Computed values

r2SCAN-D4//PBE0-D3(BJ) gives the gas-phase reaction RuCp(dmpd) → RuCp + dmpd (dmpd: 2,4-dimethylpentadienyl) (remark: not checked against measurements) a bond dissociation enthalpy (BDE) at 298 K of 498.7 kJ/mol.
r2SCAN-D4//PBE0-D3(BJ) predicts that the gas-phase reaction ZrCp2(OH)2 → ZrCp2(OH) + OH (remark: not checked against measurements) has a bond dissociation enthalpy (BDE) at 298 K of 434.9 kJ/mol.
ωB97M(2)//PBE0-D3(BJ) predicts that the gas-phase reaction Ti(NMe2)3(OiPr) → Ti(NMe2)3 + OiPr (remark: not checked against measurements) has a bond dissociation enthalpy (BDE) at 298 K of 457.9 kJ/mol.
PBE0-D3(BJ) gives the gas-phase reaction ZnMe(vinyl) → ZnMe + vinyl (remark: not checked against measurements) a bond dissociation enthalpy (BDE) at 298 K of 324.8 kJ/mol and a molar reaction entropy Δ_rS_m at 298 K and 1 bar of 154 J/(mol K).
PBE0-D3(BJ) predicts that the gas-phase reaction GeCl3(NH2) → GeCl2(NH2) + Cl has a bond dissociation enthalpy (BDE) at 298 K of 369.5 kJ/mol and a molar reaction entropy Δ_rS_m at 298 K and 1 bar of 138 J/(mol K).
r2SCAN-D4//PBE0-D3(BJ) gives the gas-phase reaction ReO3F → ReO3 + F a bond dissociation enthalpy (BDE) at 298 K of 540.5 kJ/mol.
r2SCAN-D4//PBE0-D3(BJ) gives the gas-phase reaction Cr(CO)5(PEt3) → Cr(CO)5 + PEt3 (remark: this method missed its lab check) a bond dissociation enthalpy (BDE) at 298 K of 217.5 kJ/mol.
r2SCAN-D4//PBE0-D3(BJ) predicts that the gas-phase reaction Mo(CO)5(CNMe) → Mo(CO)4(CNMe) + CO (CNMe: methyl isocyanide) (remark: this method missed its lab check) has a bond dissociation enthalpy (BDE) at 298 K of 170.1 kJ/mol.
ωB97M-V//PBE0-D3(BJ) predicts that the gas-phase reaction Ir(acnac)3 → Ir(acnac)2 + acnac (acnac: 4-methylamino-3-penten-2-onato) (remark: not checked against measurements) has a bond dissociation enthalpy (BDE) at 298 K of 319.3 kJ/mol, a Gibbs free energy of reaction at 298 K and 1 bar of 248 kJ/mol, a Gibbs free energy of reaction at 500 K and 1 bar of 200 kJ/mol and a Gibbs free energy of reaction at 700 K and 1 bar of 152 kJ/mol.
PBE0-D3(BJ) gives the gas-phase reaction Zr(NEtMe)4 → Zr(NEtMe)3 + NEtMe (remark: not checked against measurements) a bond dissociation enthalpy (BDE) at 298 K of 355.8 kJ/mol and a molar reaction entropy Δ_rS_m at 298 K and 1 bar of 206 J/(mol K).
CCSD(T)//PBE0-D3(BJ) predicts that the gas-phase reaction BH3(thf) → BH3 + THF (thf: tetrahydrofuran) has a bond dissociation enthalpy (BDE) at 298 K of 86.4 kJ/mol.
CCSD(T)//PBE0-D3(BJ) gives the gas-phase reaction YCl3(NH3) → YCl3 + NH3 (remark: not checked against measurements) a bond dissociation enthalpy (BDE) at 298 K of 145.1 kJ/mol.
CCSD(T)//PBE0-D3(BJ) predicts that the gas-phase reaction SiH3(iPr-amd) → SiH3 + iPr-amd (iPr-amd: N,N'-diisopropylacetamidinato) (remark: not checked against measurements) has a bond dissociation enthalpy (BDE) at 298 K of 378.8 kJ/mol.
ωB97M-V//PBE0-D3(BJ) gives the gas-phase reaction InCp → In + Cp (remark: not checked against measurements; spin-orbit coupling is treated only roughly) a bond dissociation enthalpy (BDE) at 298 K of 307.9 kJ/mol, a Gibbs free energy of reaction at 298 K and 1 bar of 264 kJ/mol, a Gibbs free energy of reaction at 500 K and 1 bar of 235 kJ/mol and a Gibbs free energy of reaction at 700 K and 1 bar of 206 kJ/mol.
ωB97M(2)//PBE0-D3(BJ) predicts that the gas-phase reaction COF2 → COF + F has a bond dissociation enthalpy (BDE) at 298 K of 504.8 kJ/mol.
CCSD(T)//PBE0-D3(BJ) gives the gas-phase reaction Zr(NMe2)(OMe)3 → Zr(OMe)3 + NMe2 (remark: not checked against measurements) a bond dissociation enthalpy (BDE) at 298 K of 356.7 kJ/mol.
CCSD(T)//PBE0-D3(BJ) predicts that the gas-phase reaction Sb(NEt2)3 → Sb(NEt2)2 + NEt2 (remark: not checked against measurements) has a bond dissociation enthalpy (BDE) at 298 K of 234.7 kJ/mol.
PBE0-D3(BJ) predicts that the gas-phase reaction AlCl2(NHMe) → AlCl2 + NHMe (remark: not checked against measurements) has a bond dissociation enthalpy (BDE) at 298 K of 394.2 kJ/mol and a molar reaction entropy Δ_rS_m at 298 K and 1 bar of 174 J/(mol K).
r2SCAN-D4//PBE0-D3(BJ) predicts that the gas-phase reaction WO(OMe)4 → WO(OMe)3 + OMe (remark: not checked against measurements) has a bond dissociation enthalpy (BDE) at 298 K of 367.3 kJ/mol.
PBE0-D3(BJ) predicts that the gas-phase reaction W(CO)4 → W(CO)3 + CO (remark: this method missed its lab check) has a bond dissociation enthalpy (BDE) at 298 K of 197.7 kJ/mol and a molar reaction entropy Δ_rS_m at 298 K and 1 bar of 147 J/(mol K).
ωB97M(2)//PBE0-D3(BJ) gives the gas-phase reaction B(CH2SiMe3)Cl2 → BCl2 + CH2SiMe3 (remark: not checked against measurements) a bond dissociation enthalpy (BDE) at 298 K of 460.4 kJ/mol.
PBE0-D3(BJ) gives the gas-phase reaction HfCp(OiPr)3 → HfCp(OiPr)2 + OiPr (remark: not checked against measurements) a bond dissociation enthalpy (BDE) at 298 K of 454.7 kJ/mol and a molar reaction entropy Δ_rS_m at 298 K and 1 bar of 201 J/(mol K).
ωB97M(2)//PBE0-D3(BJ) gives the gas-phase reaction NbCl4I → NbCl4 + I (remark: not checked against measurements) a bond dissociation enthalpy (BDE) at 298 K of 147.2 kJ/mol.
ωB97M-V//PBE0-D3(BJ) gives the gas-phase reaction Cu(MeCp) → Cu + MeCp (remark: not checked against measurements) a bond dissociation enthalpy (BDE) at 298 K of 219.1 kJ/mol, a Gibbs free energy of reaction at 298 K and 1 bar of 178 kJ/mol, a Gibbs free energy of reaction at 500 K and 1 bar of 151 kJ/mol and a Gibbs free energy of reaction at 700 K and 1 bar of 123 kJ/mol.